crystal & space group & case & functional & remark & result \\
\hline
Mo$_{10}$Si$_5$P & I422, tetragonal & Sb$_\text{Si}$ (next to 8 Mo and 2 P), 1 in 15 & PBEsol & - & density of states N(E) averaged over approximately E$_F$ ± 0.4 eV 0.715 states/eV per atom \\
Ba$_2$TiRuO$_6$ & Cmmm, orthorhombic & K$_\text{Ba}$, 1 in 6 & EV93 & - & density of states N(E) averaged over approximately E$_F$ ± 0.4 eV 0.318 states/eV per atom; spin polarisation of the electronic states near the Fermi level -8.84 %; net spin magnetic moment per cell 4.161 μB; largest atomic spin magnetic moment 1.287 μB \\
Y6CoCu5 & C2/m & Au substituting for Cu (site 2 of 3), 1 in 10 & r²SCAN & - & density of states N(E) averaged over approximately E$_F$ ± 0.4 eV 0.659 states/eV per atom \\
VNi$_7$ & P-6m2, hexagonal & Vac$_\text{Ni}^{×}$ (site 2 of 3), 24-atom cell & vdW-DF3-opt1 & - & density of states N(E) averaged over approximately E$_F$ ± 0.4 eV 1.524 states/eV per atom \\
Zr2Ti3NbN6 & Pm & neutral Zr-on-Ti antisite (site 2 of 3), 24-atom cell & r²SCAN & - & density of states N(E) averaged over approximately E$_F$ ± 0.4 eV 0.365 states/eV per atom \\
BaAuGe & P2$_1$3, cubic & Pt$_\text{Au}$, 12.5% Pt & PBEsol & - & density of states N(E) averaged over approximately E$_F$ ± 0.4 eV 0.480 states/eV per atom \\
Nb$_5$CrCN$_5$ & Pm, monoclinic & - & PBEsol & not the ground state & density of states N(E) averaged over approximately E$_F$ ± 0.4 eV 0.437 states/eV per atom; spin polarisation of the electronic states near the Fermi level 7.46 %; largest atomic spin magnetic moment 2.443 μB \\
CoAu2CuSn4 & P3m1 & - & r²SCAN & - & density of states N(E) averaged over approximately E$_F$ ± 0.4 eV 0.455 states/eV per atom \\
Ni$_3$Cu$_3$Sn$_2$ & Pmmm, orthorhombic & Au$_\text{Cu}$ (next to 2 Cu, 6 Ni and 4 Sn), 1 in 12 & SOGGA & - & density of states N(E) averaged over approximately E$_F$ ± 0.4 eV 0.536 states/eV per atom \\
Pd$_5$Cu$_3$ & Cmmm, orthorhombic & - & r²SCAN+SOC & - & density of states N(E) averaged over approximately E$_F$ ± 0.4 eV 0.850 states/eV per atom \\
VMnRuZn & F-43m, cubic & - & GAM & doubtful & density of states N(E) averaged over approximately E$_F$ ± 0.4 eV 0.693 states/eV per atom; spin polarisation of the electronic states near the Fermi level -49.70 %; largest atomic spin magnetic moment 3.010 μB \\
Mg5VRh6 & Cmmm & - & r²SCAN & - & density of states N(E) averaged over approximately E$_F$ ± 0.4 eV 0.448 states/eV per atom \\
Co$_{11}$Si$_5$ & Pm-3m, cubic & - & SCAN+rVV10 & - & density of states N(E) averaged over approximately E$_F$ ± 0.4 eV 0.483 states/eV per atom; spin polarisation of the electronic states near the Fermi level -21.00 %; largest atomic spin magnetic moment 1.608 μB \\
MgPtAl & Pnma, orthorhombic & Al$_\text{i}^{×}$, 24-atom cell & r²SCAN & - & density of states N(E) averaged over approximately E$_F$ ± 0.4 eV 0.303 states/eV per atom \\
NbWMo$_2$ & Fm-3m, cubic & Mo$_\text{W}^{×}$, 32-atom cell & r²SCAN & - & density of states N(E) averaged over approximately E$_F$ ± 0.4 eV 0.468 states/eV per atom \\
Cr$_2$Rh & Fd-3m, cubic & Mn$_\text{Cr}$, 1 in 16 & BLYP & - & density of states N(E) averaged over approximately E$_F$ ± 0.4 eV 0.927 states/eV per atom \\
Cr3Ir & Pm-3n & - & r²SCAN+rVV10 & - & density of states N(E) averaged over approximately E$_F$ ± 0.4 eV 1.300 states/eV per atom \\
CsCl-type IrAl & - & Ga$_\text{Ir}$, 1 in 16 & HSE06 & - & density of states N(E) averaged over approximately E$_F$ ± 0.4 eV 0.209 states/eV per atom \\
Re$_2$VSe$_5$Te & Cm, monoclinic & - & r²SCAN+D3(BJ) & - & density of states N(E) averaged over approximately E$_F$ ± 0.4 eV 0.373 states/eV per atom \\
Pd$_3$Sn & I4/mmm, tetragonal & Sn$_\text{Pd}^{×}$ (site 2 of 2), 32-atom cell & HSE06 & - & density of states N(E) averaged over approximately E$_F$ ± 0.4 eV 0.329 states/eV per atom \\
Mg$_4$La$_2$IrCu & Amm2, orthorhombic & Ir$_\text{i}^{×}$, 24-atom cell & PBEsol & - & density of states N(E) averaged over approximately E$_F$ ± 0.4 eV 0.558 states/eV per atom \\
Ba$_8$IrO$_2$ & P-1, triclinic & C$_\text{i}^{×}$, 33-atom cell & r²SCAN+SOC & - & density of states N(E) averaged over approximately E$_F$ ± 0.4 eV 0.857 states/eV per atom \\
C15 PuIr$_2$ & - & Y$_\text{Pu}$, 1 in 8 & rVV10 & - & density of states N(E) averaged over approximately E$_F$ ± 0.4 eV 2.073 states/eV per atom; spin polarisation of the electronic states near the Fermi level 70.71 %; net spin magnetic moment per cell 33.78 μB; largest atomic spin magnetic moment 4.895 μB \\
Pt6PbAl & P4/mmm & - & PBEsol & - & density of states N(E) averaged over approximately E$_F$ ± 0.4 eV 0.473 states/eV per atom \\
Pt$_7$Ag$_6$ & R-3m, rhombohedral & - & r²SCAN+SOC & - & density of states N(E) averaged over approximately E$_F$ ± 0.4 eV 0.509 states/eV per atom \\
TaMoSe$_4$ & Pmma, orthorhombic & S$_\text{Se}$ (next to 2 Mo and 1 Ta), 1 in 16 & LDA & - & density of states N(E) averaged over approximately E$_F$ ± 0.4 eV 0.570 states/eV per atom \\
BaCu$_4$O$_4$ & P4/nbm, tetragonal & Rb$_\text{Ba}$, 1 in 4 & PBEsol & - & density of states N(E) averaged over approximately E$_F$ ± 0.4 eV 0.803 states/eV per atom; spin polarisation of the electronic states near the Fermi level -31.98 %; net spin magnetic moment per cell 8.668 μB; largest atomic spin magnetic moment 0.340 μB \\
Pd$_2$Au$_{16}$In$_9$ & I4mm, tetragonal & close pair & HSE06 & - & density of states N(E) averaged over approximately E$_F$ ± 0.4 eV 0.281 states/eV per atom \\
Ga4N2PAs & Pm & - & HISS & - & density of states N(E) averaged over approximately E$_F$ ± 0.4 eV 0.046 states/eV per atom \\
HfZrO & P2$_1$/c, monoclinic & Nb$_\text{Zr}$, 1 in 8 & r²SCAN+SOC & - & density of states N(E) averaged over approximately E$_F$ ± 0.4 eV 0.344 states/eV per atom \\
ZrTiMoCu & F-43m, cubic & - & vdW-DF2 & - & density of states N(E) averaged over approximately E$_F$ ± 0.4 eV 0.851 states/eV per atom \\
Mn$_4$RuCo$_3$ & Pmmm, orthorhombic & Cu$_\text{Co}$ (site 1 of 2), 1 in 12 & r²SCAN+rVV10 & - & density of states N(E) averaged over approximately E$_F$ ± 0.4 eV 0.730 states/eV per atom; spin polarisation of the electronic states near the Fermi level 62.13 %; net spin magnetic moment per cell 63.03 μB; largest atomic spin magnetic moment 3.288 μB \\